Calculated properties

* Sr4MgTe5 (I4/mmm): HSE mass density 4.735 g/cm^3, average nearest-neighbor distance 3.172 Å, a-axis length 4.670 Å, cell length c 32.57 Å, mean bond length between the Te site and its 6 nearest neighbours 3.288 Å
* orthorhombic W3MoS8 (#44), -2% biaxial strain in the (010) plane: GFN1-xTB (tight binding) (remark: doubtful: it relaxed to a cell whose proportions differ from the given one's by over 8%) me* 1.10 m_e
* Mn3Co4 (I4/mmm): PET-OMat-S (machine-learned potential) volume 12 Å^3/atom
* tetragonal GeV2C2Sn (#119): r²SCAN calculated energy gap 0.0 eV
* MgAt2 (I-42d): GGA-PBEsol θD from the mean sound velocity 80.18 K
* E-phase TiNiSi, +2% uniaxial strain along [100], other dimensions held: CHGNet 0.3.0 (machine-learned potential) total energy per atom referenced to zero strain 2.636 meV/atom, tension-positive uniaxial stress 3.162 GPa
* cubic TaRuNi4 (#216): GGA-PBEsol bulk modulus 268 GPa
* hexagonal La6InPb2 (#189): LDA (VWN) average DOS within approximately ±0.2 eV of the Fermi level 1.541 states/eV per atom